DFT (r2SCAN) predicts that Cu3CoLa2Ge4 (P-4m2) has a distance between the nearest copper and germanium atoms of 2.46 Å, a distance between the nearest cobalt and germanium atoms of 2.47 Å and a distance between the nearest lanthanum and germanium atoms of 3.23 Å.
r2SCAN+rVV10 gives ZrCu4Te4 (I-42m) a mean atomic volume of 24.4 A^3/atom.